Calculations on a dilute Al solute in Ba4Rh3NbO12 (R-3m) with r2SCAN meta-GGA (remark: it replaces Rh; with a chemical potential of -1.62 eV for the replaced atom) yield a ΔH_sol (elemental solute reference) of -7.05 eV.